Q: What does PBEsol give for a (10-10)-oriented ZrTa2C3 surface (P-3m1) (8.3 Å film)?
A: The surface formation energy is 3.96 J/m2.

Q: What does PBEsol give for a (100)-oriented WVO4 surface (Cmmm) (13.2 Å film) (remark: not the ground state)?
A: The surface formation energy is 0.98 J/m2.

Task: estimate the PBE result for the (010) surface of TiTaSi4 (Amm2) (7.1 Å film) (remark: doubtful: it includes the strain energy of another functional's geometry).
Answer: surface formation energy 1.78 J/m2

Task: estimate the SevenNet-0 (machine-learned potential) result for a (10-11)-oriented HfFe6Ge6 surface (P6/mmm) (11.3 Å film) (remark: not the ground state).
Answer: surface formation energy 1.08 J/m2

Task: estimate the PBEsol result for a (100)-oriented Al5PAs4 surface (Imm2) (8.0 Å film).
Answer: surface formation energy 0.84 J/m2

Q: What does PBEsol give for the (100) surface of Zn4Se2TeS (I-42m) (5.7 Å film)?
A: The surface formation energy is 0.34 J/m2.

Q: What does PBEsol give for a (001)-oriented Ni3Al4 surface (C2/m) (4.6 Å film) (remark: doubtful: it includes the strain energy of another functional's geometry)?
A: The surface formation energy is 1.58 J/m2.

Task: estimate the PET-OMAD-S (machine-learned potential) result for a (11-20)-oriented Ti2AlC MAX phase surface (P63/mmc) (4.6 Å film).
Answer: surface formation energy 2.60 J/m2

Task: estimate the PBEsol result for the (110) surface of rock-salt SnSe (Fm-3m) (10.5 Å film).
Answer: surface formation energy 0.47 J/m2

Q: What does PBEsol give for a (0001)-oriented Y2O3 surface (R-3c) (10.1 Å film) (remark: doubtful: it includes the strain energy of another functional's geometry)?
A: The surface formation energy is 1.49 J/m2.
Experimentally, Y2O3 (cubic, Ia-3) has a mean surface energy of 1.66 J/m² (surface enthalpy).

Task: estimate the PBE result for a (110)-oriented CaF2-type NiSi2 surface (5.8 Å film).
Answer: surface formation energy 1.26 J/m2

Q: What does LDA (VWN) give for the (110) surface of Mo (Im-3m) (6.7 Å film) (remark: doubtful: it includes the strain energy of another functional's geometry)?
A: The surface formation energy is 3.36 J/m2.
In the lab, Mo (Im-3m) shows a mean surface energy of 1.96 J/m² (solid-vapor, at the melting point).

Task: estimate the LDA result for a (10-10)-oriented TaNb2C3 surface (P-3m1) (11.0 Å film) (remark: doubtful: it includes the strain energy of another functional's geometry).
Answer: surface formation energy 3.65 J/m2

Task: estimate the PBE result for a (110)-oriented NiAgCu2Al2 surface (P4mm) (6.4 Å film).
Answer: surface formation energy 1.11 J/m2

Task: estimate the PET-OMat-S+D3(BJ) (machine-learned potential) result for a (100)-oriented Sr2TiSnO6 surface (I4/m) (11.2 Å film).
Answer: surface formation energy 1.29 J/m2

Q: What does rVV10 give for a (11-20)-oriented BaPbS2 surface (R-3m) (8.7 Å film) (remark: doubtful: it includes the strain energy of another functional's geometry)?
A: The surface formation energy is 0.61 J/m2.

Q: What does PBEsol give for a (11-20)-oriented NaSbSeTe surface (R3m) (4.2 Å film)?
A: The surface formation energy is 0.24 J/m2.

Q: What does PW91 give for a (010)-oriented W3Ge2Si4 surface (C2/m) (6.9 Å film) (remark: doubtful: it includes the strain energy of another functional's geometry)?
A: The surface formation energy is 2.01 J/m2.

Q: What does r2SCAN give for a (001)-oriented FeSi-type RuSi surface (P213) (7.1 Å film) (remark: doubtful: it includes the strain energy of another functional's geometry)?
A: The surface formation energy is 2.32 J/m2.

Task: estimate the PBE result for the (010) surface of Fe2SiP (Pmc21) (17.7 Å film) (remark: doubtful: it includes the strain energy of another functional's geometry).
Answer: surface formation energy 3.42 J/m2

Q: What does PBE give for a (010)-oriented GaBO2S surface (Ima2) (9.0 Å film) (remark: doubtful: it includes the strain energy of another functional's geometry)?
A: The surface formation energy is 0.38 J/m2.

Q: What does PBE give for a (010)-oriented Ba3Zn2As4 surface (C2/m) (4.5 Å film)?
A: The surface formation energy is 0.57 J/m2.

Task: estimate the PBEsol result for a (110)-oriented MnZn surface (Pm-3m) (10.4 Å film).
Answer: surface formation energy 1.88 J/m2

Q: What does LDA give for a (010)-oriented MgZn2O3 surface (Imm2) (19.4 Å film) (remark: doubtful: it includes the strain energy of another functional's geometry)?
A: The surface formation energy is 1.21 J/m2.